Computed values

rhombohedral aluminium selenate (Al2(SeO4)3) in R-3 by DFT-r2SCAN => rms displacement along one axis at 0 K (Al) 0.045 Å, rms displacement along one axis at 0 K (Se) 0.034 Å, rms displacement along one axis at 0 K (O) 0.061 Å
Mg2VO3 in P-3m1 by r2SCAN+U => rms displacement along one axis at 0 K (Mg) 0.047 Å, rms displacement along one axis at 0 K (V) 0.037 Å, rms displacement along one axis at 0 K (O) 0.051 Å
tetragonal BaSeS2 in P-42_1m by r2SCAN+rVV10 => rms displacement along one axis at 0 K (Ba) 0.041 Å, rms displacement along one axis at 0 K (Se) 0.045 Å, rms displacement along one axis at 0 K (S) 0.056 Å
bixbyite-type dithulium trisulfide by DFT-r2SCAN => rms displacement along one axis at 0 K (Tm) 0.034 Å, rms displacement along one axis at 0 K (S) 0.050 Å
tetragonal silver indium tin selenide AgInSnSe4 in I-4 by r2SCAN+rVV10 => rms displacement along one axis at 0 K (Ag) 0.054 Å, rms displacement along one axis at 0 K (In) 0.044 Å, rms displacement along one axis at 0 K (Sn) 0.040 Å, rms displacement along one axis at 0 K (Se) 0.047 Å
triclinic magnesium hexafluoroantimonate (MgSb2F12) in P-1 by r2SCAN+rVV10 => rms displacement along one axis at 0 K (Mg) 0.053 Å, rms displacement along one axis at 0 K (Sb) 0.036 Å, rms displacement along one axis at 0 K (F) 0.065 Å
Sr5Cr3O12F in P21 by r2SCAN+U => rms displacement along one axis at 0 K (Sr) 0.043 Å, rms displacement along one axis at 0 K (Cr) 0.040 Å, rms displacement along one axis at 0 K (O) 0.067 Å, rms displacement along one axis at 0 K (F) 0.075 Å
Y2Be2FeSi2O10 in P21/c by r2SCAN+U => rms displacement along one axis at 0 K (Y) 0.035 Å, rms displacement along one axis at 0 K (Be) 0.057 Å, rms displacement along one axis at 0 K (Fe) 0.041 Å, rms displacement along one axis at 0 K (Si) 0.039 Å, rms displacement along one axis at 0 K (O) 0.053 Å
tetragonal samarium rhodium boride SmRh4B4 in P4_2/nmc by DFT-r2SCAN => rms displacement along one axis at 0 K (Sm) 0.033 Å, rms displacement along one axis at 0 K (Rh) 0.034 Å, rms displacement along one axis at 0 K (B) 0.063 Å
FeAsTe in P21/c by DFT-r2SCAN => rms displacement along one axis at 0 K (Fe) 0.036 Å, rms displacement along one axis at 0 K (As) 0.036 Å, rms displacement along one axis at 0 K (Te) 0.031 Å
α-germanium(II) sulfide by r2SCAN+rVV10 => rms displacement along one axis at 0 K (Ge) 0.048 Å, rms displacement along one axis at 0 K (S) 0.054 Å
Tl4SiS4 in Cc by r2SCAN+rVV10 => rms displacement along one axis at 0 K (Tl) 0.048 Å, rms displacement along one axis at 0 K (Si) 0.052 Å, rms displacement along one axis at 0 K (S) 0.062 Å
tetragonal palladium germanide Pd21Ge8 in I4_1/a by DFT-r2SCAN => rms displacement along one axis at 0 K (Pd) 0.040 Å, rms displacement along one axis at 0 K (Ge) 0.042 Å
Sr2Ca3As4 in P21/c by r2SCAN+rVV10 => rms displacement along one axis at 0 K (Sr) 0.045 Å, rms displacement along one axis at 0 K (Ca) 0.053 Å, rms displacement along one axis at 0 K (As) 0.045 Å
Ca2BiAlO6 in P21/c by DFT-r2SCAN => rms displacement along one axis at 0 K (Ca) 0.047 Å, rms displacement along one axis at 0 K (Bi) 0.026 Å, rms displacement along one axis at 0 K (Al) 0.044 Å, rms displacement along one axis at 0 K (O) 0.056 Å
RhRuF6 in R-3 by DFT-r2SCAN => rms displacement along one axis at 0 K (Rh) 0.032 Å, rms displacement along one axis at 0 K (Ru) 0.032 Å, rms displacement along one axis at 0 K (F) 0.059 Å
orthorhombic barium magnesium hydride Ba6Mg7H26 in Immm by DFT-r2SCAN => rms displacement along one axis at 0 K (Ba) 0.040 Å, rms displacement along one axis at 0 K (Mg) 0.059 Å, rms displacement along one axis at 0 K (H) 0.147 Å
triclinic Co(CH4N2S)2(SCN)2 in P-1 by r2SCAN+rVV10 => rms displacement along one axis at 0 K (Co) 0.053 Å, rms displacement along one axis at 0 K (C) 0.064 Å, rms displacement along one axis at 0 K (N) 0.075 Å, rms displacement along one axis at 0 K (H) 0.148 Å, rms displacement along one axis at 0 K (S) 0.064 Å
monoclinic NiSnSbO6 in C2/c by r2SCAN+U => rms displacement along one axis at 0 K (Ni) 0.045 Å, rms displacement along one axis at 0 K (Sn) 0.032 Å, rms displacement along one axis at 0 K (Sb) 0.030 Å, rms displacement along one axis at 0 K (O) 0.054 Å
chalcopyrite cadmium silicon diphosphide by DFT-r2SCAN => rms displacement along one axis at 0 K (Cd) 0.044 Å, rms displacement along one axis at 0 K (Si) 0.048 Å, rms displacement along one axis at 0 K (P) 0.048 Å
orthorhombic Li2B2S5 in Cmcm by DFT-r2SCAN => rms displacement along one axis at 0 K (Li) 0.103 Å, rms displacement along one axis at 0 K (B) 0.066 Å, rms displacement along one axis at 0 K (S) 0.060 Å
Mg2Cr3VS8 in R-3m by DFT-r2SCAN => rms displacement along one axis at 0 K (Mg) 0.056 Å, rms displacement along one axis at 0 K (Cr) 0.042 Å, rms displacement along one axis at 0 K (V) 0.045 Å, rms displacement along one axis at 0 K (S) 0.050 Å
orthorhombic copper manganese zirconium sulfide CuMnZrS4 in Imma by DFT-r2SCAN => rms displacement along one axis at 0 K (Cu) 0.050 Å, rms displacement along one axis at 0 K (Mn) 0.047 Å, rms displacement along one axis at 0 K (Zr) 0.044 Å, rms displacement along one axis at 0 K (S) 0.053 Å
monoclinic lanthanum yttrium sulfide LaY3S6 in P2_1/m by DFT-r2SCAN => rms displacement along one axis at 0 K (La) 0.036 Å, rms displacement along one axis at 0 K (Y) 0.040 Å, rms displacement along one axis at 0 K (S) 0.051 Å
Pb3AlF9·H2O in P-1 by DFT-r2SCAN => rms displacement along one axis at 0 K (Pb) 0.037 Å, rms displacement along one axis at 0 K (Al) 0.047 Å, rms displacement along one axis at 0 K (O) 0.072 Å, rms displacement along one axis at 0 K (H) 0.138 Å, rms displacement along one axis at 0 K (F) 0.071 Å
orthorhombic barium lanthanum silver sulfide BaLaAgS3 in Pnma by r2SCAN+rVV10 => rms displacement along one axis at 0 K (Ag) 0.045 Å, rms displacement along one axis at 0 K (Ba) 0.042 Å, rms displacement along one axis at 0 K (La) 0.036 Å, rms displacement along one axis at 0 K (S) 0.053 Å
tetragonal terbium iron boride TbFe2B2 in I4/mmm by DFT-r2SCAN => rms displacement along one axis at 0 K (Tb) 0.032 Å, rms displacement along one axis at 0 K (Fe) 0.038 Å, rms displacement along one axis at 0 K (B) 0.063 Å
tetragonal MoO(PO4) in P4/n by r2SCAN+U+rVV10 => rms displacement along one axis at 0 K (Mo) 0.032 Å, rms displacement along one axis at 0 K (P) 0.038 Å, rms displacement along one axis at 0 K (O) 0.057 Å
triclinic Be2(BO3)(OH)·H2O in P1 by r2SCAN+rVV10 => rms displacement along one axis at 0 K (Be) 0.059 Å, rms displacement along one axis at 0 K (H) 0.127 Å, rms displacement along one axis at 0 K (B) 0.051 Å, rms displacement along one axis at 0 K (O) 0.059 Å
tetragonal calcium cobalt phosphide CaCo2P2 in I4/mmm by DFT-r2SCAN => rms displacement along one axis at 0 K (Ca) 0.046 Å, rms displacement along one axis at 0 K (Co) 0.039 Å, rms displacement along one axis at 0 K (P) 0.045 Å
orthorhombic perovskite cupric selenite by DFT-r2SCAN => rms displacement along one axis at 0 K (Cu) 0.044 Å, rms displacement along one axis at 0 K (Se) 0.037 Å, rms displacement along one axis at 0 K (O) 0.058 Å
hexagonal Sm-Au-Sn compound SmAuSn in P6_3mc by DFT-r2SCAN => rms displacement along one axis at 0 K (Sm) 0.035 Å, rms displacement along one axis at 0 K (Au) 0.037 Å, rms displacement along one axis at 0 K (Sn) 0.036 Å